Calculated properties

Task: estimate the HSE result for As on Si's site near the interface of SiO2 on Si0.75Ge0.25(001) strained to Si (3.5 Å deep in Si<sub>0.75</sub>Ge<sub>0.25</sub>, measured from interface 1) (remark: one site in one model; shallow levels aren't counted).
Answer: charge state stable throughout the band gap of Si<sub>0.75</sub>Ge<sub>0.25</sub> 1 e